Relaxed structures from a DFT study of La at the Σ7 (321)[-111] symmetric tilt grain boundary in bcc Mo

They can include metastable forms and reference structures, such as a clean host or a free molecule. Learned potentials proposed many of the starting structures, and made any amorphous part.

A periodic cell (LaMo149), relaxed in r2SCAN with the first 20 atoms held:
150
Lattice="7.2764 6.8065 0 -6.3669 6.8065 0 0 0 25.7458" pbc="T T T"
Mo -0.894 1.156 0.536
Mo -4.533 7.961 0.536
Mo -1.804 7.962 0.536
Mo 0.925 7.962 0.536
Mo 3.654 7.962 0.536
Mo -1.869 3.673 0.943
Mo 0.859 3.672 0.943
Mo 3.588 3.673 0.943
Mo -0.05 10.479 0.943
Mo 2.678 10.479 0.943
Mo 0.036 1.312 23.963
Mo -3.602 8.119 23.963
Mo -0.873 8.119 23.963
Mo 1.855 8.119 23.963
Mo 4.584 8.119 23.963
Mo -2.767 5.698 24.999
Mo -0.039 5.698 24.999
Mo 2.69 5.698 24.999
Mo 5.419 5.698 24.999
Mo 1.78 12.504 24.999
Mo -5.468 5.987 2.033
Mo -2.741 5.988 2.034
Mo -0.012 5.988 2.034
Mo 2.718 5.988 2.034
Mo 5.446 5.988 2.035
Mo -0.014 1.668 2.891
Mo -3.653 8.474 2.889
Mo -0.924 8.474 2.888
Mo 1.806 8.474 2.889
Mo 4.534 8.474 2.891
Mo -3.644 4.053 3.623
Mo -0.916 4.053 3.623
Mo 1.812 4.053 3.623
Mo -1.825 10.859 3.622
Mo 0.904 10.86 3.623
Mo -4.571 6.48 4.525
Mo -1.842 6.479 4.523
Mo 0.887 6.48 4.522
Mo 3.615 6.48 4.524
Mo 6.344 6.48 4.524
Mo -0.018 8.917 5.349
Mo -1.843 2.112 5.357
Mo 0.885 2.111 5.352
Mo -2.751 8.917 5.353
Mo 2.709 8.919 5.354
Mo -2.739 4.523 6.175
Mo -0.01 4.524 6.179
Mo 2.718 4.525 6.174
Mo -0.921 11.333 6.17
Mo 1.808 11.331 6.171
Mo -0.019 0.159 7.032
Mo -3.656 6.96 7.025
Mo -0.922 6.959 7.023
Mo 1.81 6.96 7.026
Mo 4.531 6.964 7.03
Mo -0.925 2.581 7.892
Mo 1.809 2.578 7.892
Mo -1.821 9.381 7.869
Mo 0.902 9.383 7.877
Mo 3.623 9.387 7.894
Mo -4.56 4.987 8.681
Mo -1.831 4.992 8.686
Mo 0.897 4.999 8.687
Mo 3.631 4.996 8.682
Mo -0.004 11.797 8.679
Mo -5.479 7.432 9.539
Mo -2.728 7.427 9.518
Mo 0.016 7.434 9.522
Mo 2.719 7.451 9.547
Mo 5.442 7.442 9.55
Mo 2.716 3.017 10.383
Mo -0.904 9.825 10.415
Mo -2.726 3.045 10.482
Mo -0.005 3.031 10.467
Mo 1.811 9.836 10.477
Mo -3.688 5.411 11.097
Mo -0.938 5.445 11.11
Mo 1.806 5.429 11.105
Mo 4.534 5.456 11.088
Mo 0.864 12.22 11.104
Mo -1.781 7.795 11.988
Mo -4.572 7.851 12.018
Mo -0.893 1.122 12.084
Mo 0.926 7.927 12.1
Mo 3.659 7.939 12.089
Mo -2.775 5.731 13.433
Mo -0.014 5.732 13.436
Mo 5.46 5.865 13.447
Mo 1.784 12.58 13.434
Mo 2.698 5.888 13.456
La -2.718 10.088 13.472
Mo -1.779 3.207 13.804
Mo 0.747 3.2 13.787
Mo 0.219 10.013 13.783
Mo 2.734 10.015 13.767
Mo -4.56 7.684 14.947
Mo 0.914 7.692 14.947
Mo -1.789 7.622 14.971
Mo 3.649 7.724 14.957
Mo 6.375 7.696 14.959
Mo -3.643 5.172 15.786
Mo -0.915 5.196 15.788
Mo 1.819 5.192 15.824
Mo 4.566 5.203 15.816
Mo 0.914 11.974 15.79
Mo -0.009 2.789 16.539
Mo 1.818 9.599 16.545
Mo 4.545 9.607 16.529
Mo 2.712 2.784 16.558
Mo -0.911 9.586 16.557
Mo -5.452 7.144 17.43
Mo 5.466 7.141 17.432
Mo -2.715 7.15 17.433
Mo 2.737 7.161 17.443
Mo 0.02 7.153 17.45
Mo -1.813 4.71 18.267
Mo 0.912 4.713 18.269
Mo 3.65 4.704 18.271
Mo 0.018 11.506 18.273
Mo 2.741 11.509 18.269
Mo -0.907 2.282 19.085
Mo 1.826 2.279 19.073
Mo -1.814 9.086 19.088
Mo 0.914 9.086 19.09
Mo 3.645 9.086 19.084
Mo -3.633 6.64 19.937
Mo -0.904 6.636 19.944
Mo 1.828 6.636 19.945
Mo 4.555 6.635 19.941
Mo 0.916 13.446 19.936
Mo -2.719 4.201 20.807
Mo 0.011 4.197 20.802
Mo 2.739 4.2 20.804
Mo -0.898 11.007 20.808
Mo 1.83 11.008 20.806
Mo 0.91 1.789 21.587
Mo -2.729 8.596 21.583
Mo 0.002 8.596 21.586
Mo 2.732 8.596 21.585
Mo 5.46 8.596 21.584
Mo -4.549 6.116 22.443
Mo -1.821 6.115 22.442
Mo 0.908 6.115 22.445
Mo 3.637 6.116 22.444
Mo 6.366 6.116 22.444
Mo -0.919 3.733 23.412
Mo 1.809 3.732 23.414
Mo -1.829 10.539 23.415
Mo 0.9 10.54 23.415
Mo 3.629 10.539 23.413

A periodic cell (LaMo149), relaxed in r2SCAN with the first 20 atoms held:
150
Lattice="7.2764 6.8065 0 -6.3669 6.8065 0 0 0 25.7458" pbc="T T T"
Mo -0.894 1.156 0.536
Mo -4.533 7.961 0.536
Mo -1.804 7.962 0.536
Mo 0.925 7.962 0.536
Mo 3.654 7.962 0.536
Mo -1.869 3.673 0.943
Mo 0.859 3.672 0.943
Mo 3.588 3.673 0.943
Mo -0.05 10.479 0.943
Mo 2.678 10.479 0.943
Mo 0.036 1.312 23.963
Mo -3.602 8.119 23.963
Mo -0.873 8.119 23.963
Mo 1.855 8.119 23.963
Mo 4.584 8.119 23.963
Mo -2.767 5.698 24.999
Mo -0.039 5.698 24.999
Mo 2.69 5.698 24.999
Mo 5.419 5.698 24.999
Mo 1.78 12.504 24.999
Mo -5.472 6.02 2.037
Mo -2.744 6.019 2.039
Mo -0.014 6.018 2.034
Mo 2.717 6.02 2.037
Mo 5.445 6.019 2.036
Mo -0.019 1.722 2.883
Mo -3.659 8.528 2.888
Mo -0.929 8.528 2.885
Mo 1.8 8.529 2.885
Mo 4.53 8.53 2.884
Mo -3.647 4.112 3.624
Mo -0.916 4.108 3.629
Mo 1.811 4.112 3.628
Mo -1.826 10.918 3.624
Mo 0.903 10.918 3.624
Mo -4.574 6.56 4.527
Mo -1.845 6.557 4.52
Mo 0.885 6.557 4.519
Mo 3.614 6.555 4.52
Mo 6.343 6.562 4.525
Mo -1.839 2.205 5.356
Mo 0.894 2.204 5.369
Mo -2.75 9.008 5.356
Mo -0.024 9.009 5.356
Mo 2.711 9.008 5.357
Mo -2.743 4.631 6.174
Mo -0.021 4.633 6.173
Mo 2.719 4.625 6.171
Mo -0.914 11.431 6.166
Mo 1.812 11.433 6.17
Mo -0.02 0.265 7.03
Mo -3.652 7.076 7.032
Mo -0.926 7.08 7.023
Mo 1.8 7.086 7.017
Mo 4.532 7.071 7.028
Mo -0.923 2.701 7.89
Mo 1.793 2.702 7.892
Mo -1.836 9.509 7.899
Mo 0.895 9.512 7.883
Mo 3.627 9.52 7.899
Mo 0.893 5.13 8.635
Mo 3.641 5.146 8.635
Mo -4.552 5.107 8.672
Mo -1.83 5.132 8.673
Mo 0.009 11.922 8.661
Mo -2.718 7.549 9.547
Mo -5.459 7.589 9.542
Mo -0.01 7.608 9.533
Mo 2.726 7.634 9.521
Mo 5.462 7.608 9.534
Mo -2.689 3.159 10.532
Mo -0.779 9.959 10.529
Mo 1.821 9.966 10.533
Mo -0.087 3.163 10.57
La 2.746 3.25 10.963
Mo 1.772 5.729 11.03
Mo 4.559 5.703 11.002
Mo -3.673 5.561 11.059
Mo -0.948 5.597 11.062
Mo 0.881 12.404 11.051
Mo 0.997 7.943 12.149
Mo 3.707 7.976 12.147
Mo -0.877 1.132 12.161
Mo -1.675 7.865 12.182
Mo -4.518 7.827 12.251
Mo -2.73 5.521 13.394
Mo 0.016 5.509 13.378
Mo 5.417 5.515 13.362
Mo 2.736 5.578 13.406
Mo 1.798 12.374 13.38
Mo -1.803 3.062 13.907
Mo -0.007 9.872 13.922
Mo 2.734 9.874 13.889
Mo 0.911 3.062 13.979
Mo -2.729 9.861 14.055
Mo -1.832 7.495 14.943
Mo 0.891 7.526 14.919
Mo 3.628 7.527 14.915
Mo 6.354 7.511 14.921
Mo -4.557 7.497 14.974
Mo -3.643 5.044 15.78
Mo -0.908 5.057 15.783
Mo 1.818 5.063 15.795
Mo 4.555 5.059 15.789
Mo 0.902 11.853 15.777
Mo -0.009 2.656 16.541
Mo 1.81 9.463 16.532
Mo 4.54 9.465 16.534
Mo 2.729 2.655 16.564
Mo -0.903 9.459 16.56
Mo -5.452 7.034 17.434
Mo -2.717 7.031 17.439
Mo 0.009 7.036 17.431
Mo 2.735 7.04 17.425
Mo 5.463 7.036 17.422
Mo -1.811 4.598 18.265
Mo 0.918 4.6 18.268
Mo 3.651 4.603 18.27
Mo 0.011 11.408 18.267
Mo 2.737 11.407 18.263
Mo -0.911 2.187 19.082
Mo 1.818 2.188 19.087
Mo -1.816 8.995 19.089
Mo 0.914 8.996 19.085
Mo 3.638 8.994 19.079
Mo -3.632 6.557 19.939
Mo -0.902 6.558 19.938
Mo 1.825 6.559 19.936
Mo 4.553 6.56 19.936
Mo 0.913 13.365 19.938
Mo -2.722 4.14 20.807
Mo 0.006 4.141 20.808
Mo 2.737 4.141 20.81
Mo -0.902 10.947 20.809
Mo 1.827 10.946 20.806
Mo 0.912 1.734 21.581
Mo -2.725 8.54 21.582
Mo 0.004 8.54 21.581
Mo 2.732 8.541 21.58
Mo 5.459 8.541 21.579
Mo -4.551 6.081 22.447
Mo -1.822 6.081 22.448
Mo 0.906 6.081 22.448
Mo 3.634 6.082 22.447
Mo 6.363 6.082 22.446
Mo -0.918 3.714 23.418
Mo 1.812 3.715 23.417
Mo -1.825 10.521 23.418
Mo 0.902 10.522 23.418
Mo 3.631 10.522 23.416

A periodic cell (LaMo150), relaxed in r2SCAN with the first 20 atoms held:
151
Lattice="7.2764 6.8065 0 -6.3669 6.8065 0 0 0 25.7458" pbc="T T T"
Mo -0.894 1.156 0.536
Mo -4.533 7.961 0.536
Mo -1.804 7.962 0.536
Mo 0.925 7.962 0.536
Mo 3.654 7.962 0.536
Mo -1.869 3.673 0.943
Mo 0.859 3.672 0.943
Mo 3.588 3.673 0.943
Mo -0.05 10.479 0.943
Mo 2.678 10.479 0.943
Mo 0.036 1.312 23.963
Mo -3.602 8.119 23.963
Mo -0.873 8.119 23.963
Mo 1.855 8.119 23.963
Mo 4.584 8.119 23.963
Mo -2.767 5.698 24.999
Mo -0.039 5.698 24.999
Mo 2.69 5.698 24.999
Mo 5.419 5.698 24.999
Mo 1.78 12.504 24.999
Mo -5.466 5.996 2.017
Mo -2.736 5.997 2.018
Mo -0.009 5.996 2.016
Mo 2.722 5.999 2.019
Mo 5.451 5.996 2.017
Mo -0.014 1.681 2.869
Mo -3.653 8.486 2.87
Mo -0.919 8.488 2.867
Mo 1.809 8.489 2.87
Mo 4.537 8.49 2.872
Mo -3.643 4.068 3.599
Mo -0.916 4.068 3.6
Mo 1.814 4.069 3.593
Mo -1.821 10.875 3.595
Mo 0.909 10.876 3.598
Mo -4.565 6.496 4.494
Mo -1.839 6.498 4.492
Mo 0.891 6.499 4.492
Mo 3.618 6.501 4.49
Mo 6.348 6.5 4.492
Mo -1.84 2.136 5.322
Mo 0.889 2.132 5.321
Mo -2.741 8.938 5.309
Mo -0.01 8.941 5.312
Mo 2.715 8.944 5.321
Mo -2.732 4.549 6.148
Mo -0.012 4.556 6.133
Mo 2.721 4.551 6.118
Mo -0.909 11.36 6.123
Mo 1.819 11.357 6.136
Mo -0.009 0.181 6.981
Mo -3.643 6.979 6.982
Mo -0.911 6.988 6.982
Mo 1.804 6.998 6.987
Mo 4.535 7.004 6.983
Mo 1.808 2.598 7.785
Mo -1.804 9.406 7.796
Mo 0.919 9.421 7.819
Mo -0.918 2.612 7.854
Mo 3.628 9.428 7.854
Mo 0.903 5.036 8.623
Mo 3.634 5.041 8.575
Mo 0.014 11.838 8.617
Mo -4.539 5.024 8.65
Mo -1.82 5.028 8.656
Mo -5.448 7.447 9.485
Mo -2.691 7.449 9.476
Mo 0.002 7.475 9.505
Mo 2.7 7.507 9.501
Mo 5.451 7.505 9.486
Mo 2.678 3.038 10.189
Mo -0.023 3.056 10.326
Mo -0.801 9.858 10.29
Mo 1.862 9.884 10.444
Mo -2.72 3.073 10.455
Mo 4.551 5.625 10.938
Mo 1.81 5.511 11.042
Mo -3.655 5.493 11.094
Mo -0.907 5.467 11.088
Mo 0.881 12.276 11.054
Mo -0.909 1.058 12.011
Mo -4.461 7.844 11.968
Mo -1.762 7.924 12.063
Mo 3.674 7.948 12.095
Mo 0.95 7.964 12.091
Mo 3.865 3.656 12.251
La 0.82 3.29 13.448
Mo -2.761 5.726 13.445
Mo 5.424 5.701 13.446
Mo 1.757 12.536 13.423
Mo -0.025 5.899 13.455
Mo 2.734 5.869 13.463
Mo -2.028 3.188 13.831
Mo 2.71 10.002 13.842
Mo -0.002 9.972 13.937
Mo -2.735 9.949 14.476
Mo -4.565 7.576 15.025
Mo -1.834 7.59 15.047
Mo 0.903 7.696 14.994
Mo 3.63 7.678 14.991
Mo 6.321 7.652 14.951
Mo -3.672 5.157 15.813
Mo -0.929 5.163 15.845
Mo 0.887 11.942 15.805
Mo 1.797 5.207 15.884
Mo 4.549 5.192 15.88
Mo -0.056 2.754 16.591
Mo 1.803 9.574 16.583
Mo 4.514 9.575 16.563
Mo 2.662 2.732 16.707
Mo -0.881 9.553 16.676
Mo -5.48 7.108 17.471
Mo -2.732 7.104 17.505
Mo -0.009 7.132 17.503
Mo 2.714 7.128 17.481
Mo 5.448 7.127 17.467
Mo -1.833 4.683 18.303
Mo 0.892 4.682 18.326
Mo 3.636 4.682 18.341
Mo 0.001 11.487 18.317
Mo 2.717 11.489 18.301
Mo -0.928 2.255 19.101
Mo 1.795 2.252 19.143
Mo -1.828 9.062 19.147
Mo 0.912 9.063 19.141
Mo 3.626 9.069 19.115
Mo -3.65 6.61 19.976
Mo -0.917 6.614 19.983
Mo 1.811 6.616 19.979
Mo 4.542 6.622 19.97
Mo 0.898 13.425 19.972
Mo -2.731 4.18 20.831
Mo -0.008 4.187 20.839
Mo 2.727 4.186 20.848
Mo -0.908 10.991 20.846
Mo 1.817 10.992 20.838
Mo 0.896 1.775 21.601
Mo -2.736 8.581 21.611
Mo -0.003 8.582 21.61
Mo 2.727 8.581 21.606
Mo 5.448 8.582 21.604
Mo -4.555 6.104 22.462
Mo -1.83 6.103 22.466
Mo 0.899 6.104 22.466
Mo 3.63 6.105 22.467
Mo 6.358 6.106 22.463
Mo -0.922 3.725 23.433
Mo 1.807 3.726 23.439
Mo -1.828 10.534 23.44
Mo 0.9 10.534 23.438
Mo 3.626 10.533 23.435

A periodic cell (LaMo149), relaxed in r2SCAN with the first 20 atoms held:
150
Lattice="7.2764 6.8065 0 -6.3669 6.8065 0 0 0 25.7458" pbc="T T T"
Mo -0.894 1.156 0.536
Mo -4.533 7.961 0.536
Mo -1.804 7.962 0.536
Mo 0.925 7.962 0.536
Mo 3.654 7.962 0.536
Mo -1.869 3.673 0.943
Mo 0.859 3.672 0.943
Mo 3.588 3.673 0.943
Mo -0.05 10.479 0.943
Mo 2.678 10.479 0.943
Mo 0.036 1.312 23.963
Mo -3.602 8.119 23.963
Mo -0.873 8.119 23.963
Mo 1.855 8.119 23.963
Mo 4.584 8.119 23.963
Mo -2.767 5.698 24.999
Mo -0.039 5.698 24.999
Mo 2.69 5.698 24.999
Mo 5.419 5.698 24.999
Mo 1.78 12.504 24.999
Mo -5.476 6.004 2.033
Mo -2.744 6.001 2.029
Mo -0.019 6.003 2.033
Mo 2.71 6.004 2.032
Mo 5.44 6.005 2.033
Mo -0.023 1.695 2.886
Mo -3.662 8.5 2.885
Mo -0.934 8.499 2.882
Mo 1.797 8.5 2.883
Mo 4.526 8.5 2.885
Mo -3.653 4.082 3.619
Mo -0.925 4.079 3.622
Mo 1.803 4.082 3.617
Mo -1.834 10.887 3.616
Mo 0.895 10.887 3.617
Mo -4.581 6.516 4.512
Mo -1.856 6.516 4.519
Mo 0.876 6.516 4.515
Mo 3.605 6.518 4.515
Mo 6.333 6.517 4.516
Mo -0.03 8.96 5.341
Mo 2.702 8.96 5.344
Mo 0.875 2.147 5.357
Mo -1.853 2.155 5.35
Mo -2.766 8.959 5.35
Mo -2.752 4.576 6.171
Mo -0.027 4.573 6.168
Mo 2.703 4.574 6.161
Mo -0.933 11.377 6.158
Mo 1.799 11.384 6.166
Mo -0.029 0.216 7.02
Mo -3.663 7.016 7.033
Mo -0.931 7.014 7.009
Mo 1.795 7.017 7.014
Mo 4.523 7.016 7.021
Mo -0.949 2.646 7.899
Mo 1.768 2.652 7.885
Mo -1.851 9.441 7.856
Mo 0.903 9.436 7.854
Mo 3.615 9.443 7.889
Mo -4.574 5.04 8.67
Mo -1.843 5.055 8.675
Mo 0.884 5.062 8.662
Mo 3.607 5.064 8.653
Mo -0.028 11.847 8.662
Mo -5.502 7.5 9.524
Mo -2.777 7.513 9.485
Mo -0.002 7.51 9.503
Mo 2.724 7.514 9.527
Mo 5.43 7.512 9.547
Mo -0.86 9.946 10.311
Mo 2.652 3.116 10.402
Mo -2.741 3.086 10.525
Mo -0.044 3.12 10.488
Mo 1.845 9.907 10.477
Mo -3.704 5.503 11.064
Mo -0.958 5.501 11.073
Mo 1.763 5.509 11.075
Mo 4.486 5.485 11.071
Mo 0.844 12.296 11.066
Mo -0.873 1.114 12.105
Mo -4.677 7.912 12.066
Mo 3.645 7.914 12.112
Mo 1.087 7.962 12.128
La -1.783 8.16 12.272
Mo -2.762 5.568 13.411
Mo -0.016 5.603 13.416
Mo 2.707 5.644 13.424
Mo 5.443 5.664 13.402
Mo 1.809 12.472 13.392
Mo -1.799 3.117 13.829
Mo 0.904 3.146 13.873
Mo 2.759 9.959 13.871
Mo 0.089 10.033 14.021
Mo -2.747 10.086 14.136
Mo -4.52 7.603 14.915
Mo 0.9 7.612 14.934
Mo 3.638 7.609 14.929
Mo 6.373 7.598 14.924
Mo -1.796 7.575 15.064
Mo -3.632 5.104 15.788
Mo -0.896 5.104 15.792
Mo 1.812 5.145 15.814
Mo 4.553 5.146 15.82
Mo 0.922 11.923 15.783
Mo -0.004 2.722 16.522
Mo 4.547 9.529 16.533
Mo 2.718 2.739 16.564
Mo -0.885 9.545 16.603
Mo 1.832 9.526 16.565
Mo -5.436 7.103 17.43
Mo -2.711 7.094 17.437
Mo 2.744 7.105 17.44
Mo 5.481 7.103 17.429
Mo 0.032 7.098 17.46
Mo -1.8 4.65 18.269
Mo 0.923 4.654 18.277
Mo 3.65 4.663 18.286
Mo 0.023 11.47 18.277
Mo 2.75 11.466 18.27
Mo -0.904 2.235 19.083
Mo 1.823 2.23 19.09
Mo -1.813 9.046 19.098
Mo 0.925 9.046 19.104
Mo 3.65 9.043 19.091
Mo -0.9 6.599 19.944
Mo 4.561 6.603 19.943
Mo 0.921 13.406 19.942
Mo -3.628 6.598 19.95
Mo 1.833 6.602 19.951
Mo -2.714 4.17 20.81
Mo 0.011 4.172 20.813
Mo 2.74 4.173 20.816
Mo -0.896 10.98 20.816
Mo 1.832 10.979 20.812
Mo 0.914 1.763 21.583
Mo -2.723 8.569 21.589
Mo 0.006 8.57 21.591
Mo 2.736 8.569 21.588
Mo 5.464 8.569 21.584
Mo -4.545 6.1 22.445
Mo 0.909 6.099 22.449
Mo 6.368 6.101 22.448
Mo -1.817 6.098 22.451
Mo 3.639 6.1 22.45
Mo -0.915 3.723 23.418
Mo 1.813 3.725 23.419
Mo -1.824 10.532 23.421
Mo 0.906 10.532 23.421
Mo 3.633 10.531 23.419

A periodic cell (LaMo149), relaxed in r2SCAN with the first 20 atoms held:
150
Lattice="7.2764 6.8065 0 -6.3669 6.8065 0 0 0 25.7458" pbc="T T T"
Mo -0.894 1.156 0.536
Mo -4.533 7.961 0.536
Mo -1.804 7.962 0.536
Mo 0.925 7.962 0.536
Mo 3.654 7.962 0.536
Mo -1.869 3.673 0.943
Mo 0.859 3.672 0.943
Mo 3.588 3.673 0.943
Mo -0.05 10.479 0.943
Mo 2.678 10.479 0.943
Mo 0.036 1.312 23.963
Mo -3.602 8.119 23.963
Mo -0.873 8.119 23.963
Mo 1.855 8.119 23.963
Mo 4.584 8.119 23.963
Mo -2.767 5.698 24.999
Mo -0.039 5.698 24.999
Mo 2.69 5.698 24.999
Mo 5.419 5.698 24.999
Mo 1.78 12.504 24.999
Mo -5.469 5.984 2.031
Mo -2.742 5.985 2.034
Mo -0.013 5.985 2.03
Mo 2.716 5.986 2.033
Mo 5.445 5.986 2.032
Mo -0.015 1.664 2.888
Mo -3.655 8.471 2.888
Mo -0.925 8.47 2.887
Mo 1.806 8.469 2.886
Mo 4.535 8.47 2.889
Mo -3.645 4.047 3.621
Mo -0.917 4.046 3.618
Mo 1.811 4.048 3.618
Mo -1.825 10.855 3.617
Mo 0.905 10.855 3.619
Mo -4.573 6.473 4.522
Mo -1.842 6.473 4.516
Mo 0.884 6.474 4.518
Mo 3.614 6.475 4.519
Mo 6.342 6.474 4.52
Mo -2.75 8.91 5.347
Mo -0.019 8.909 5.344
Mo 2.709 8.909 5.35
Mo -1.843 2.104 5.354
Mo 0.882 2.106 5.357
Mo -2.743 4.513 6.17
Mo -0.015 4.518 6.172
Mo 2.715 4.52 6.165
Mo -0.924 11.324 6.165
Mo 1.802 11.321 6.167
Mo -0.023 0.144 7.024
Mo -3.662 6.944 7.009
Mo -0.929 6.947 7.02
Mo 1.809 6.95 7.021
Mo 4.531 6.953 7.03
Mo -0.937 2.566 7.89
Mo 1.797 2.561 7.87
Mo -1.837 9.373 7.859
Mo 0.902 9.37 7.865
Mo 3.621 9.371 7.884
Mo -4.567 4.982 8.679
Mo -1.834 4.973 8.682
Mo 0.896 4.978 8.673
Mo 3.624 4.989 8.676
Mo -0.013 11.793 8.683
Mo -5.475 7.436 9.532
Mo -2.742 7.416 9.514
Mo 0.015 7.417 9.503
Mo 2.721 7.424 9.548
Mo 5.446 7.431 9.552
Mo 2.69 3.033 10.402
Mo -0.911 9.828 10.38
Mo 1.815 9.824 10.441
Mo -2.748 3.022 10.485
Mo -0.022 3.027 10.471
Mo -3.697 5.397 11.094
Mo -0.929 5.409 11.091
Mo 1.796 5.418 11.121
Mo 4.52 5.423 11.123
Mo 0.863 12.213 11.119
Mo -1.826 7.848 11.886
Mo -0.884 1.102 12.098
Mo -4.542 7.871 12.059
Mo 0.902 7.914 12.08
Mo 3.649 7.917 12.096
Mo 3.549 3.468 12.879
Mo 0.013 10.242 12.997
Mo -2.804 5.683 13.4
Mo -0.05 5.713 13.442
Mo 2.663 5.795 13.466
Mo 5.419 5.844 13.479
Mo 1.792 12.577 13.455
Mo 0.891 3.226 13.712
Mo 2.75 9.994 13.704
Mo -1.807 3.19 13.755
La -1.754 8.107 14.698
Mo -4.633 7.717 14.935
Mo 1.035 7.758 14.934
Mo 3.63 7.716 14.959
Mo 6.401 7.729 14.955
Mo 4.54 5.144 15.792
Mo -3.642 5.19 15.78
Mo -0.914 5.196 15.786
Mo 1.812 5.179 15.807
Mo 0.894 11.959 15.773
Mo -0.036 2.831 16.529
Mo 4.54 9.61 16.518
Mo 2.668 2.803 16.613
Mo 1.849 9.623 16.565
Mo -0.846 9.637 16.717
Mo -5.461 7.14 17.433
Mo 5.471 7.147 17.424
Mo 0.027 7.151 17.447
Mo 2.757 7.154 17.444
Mo -2.735 7.159 17.457
Mo -1.811 4.724 18.267
Mo 0.914 4.724 18.275
Mo 3.642 4.722 18.283
Mo 0.014 11.521 18.279
Mo 2.74 11.518 18.263
Mo -0.911 2.296 19.075
Mo 1.804 2.301 19.084
Mo -1.814 9.089 19.117
Mo 0.941 9.088 19.121
Mo 3.653 9.092 19.084
Mo 1.828 6.646 19.945
Mo 4.559 6.645 19.943
Mo -3.625 6.653 19.925
Mo 0.921 13.46 19.942
Mo -0.895 6.644 19.95
Mo -2.718 4.21 20.799
Mo 0.007 4.205 20.808
Mo 2.737 4.202 20.81
Mo -0.897 11.013 20.814
Mo 1.836 11.02 20.806
Mo 0.91 1.785 21.582
Mo -2.733 8.599 21.585
Mo 0.005 8.601 21.593
Mo 2.74 8.601 21.593
Mo 5.461 8.601 21.587
Mo -4.547 6.117 22.449
Mo -1.822 6.121 22.441
Mo 0.911 6.118 22.446
Mo 3.638 6.12 22.445
Mo 6.367 6.119 22.447
Mo -0.919 3.735 23.41
Mo 1.81 3.735 23.416
Mo -1.828 10.543 23.418
Mo 0.901 10.542 23.415
Mo 3.629 10.543 23.415
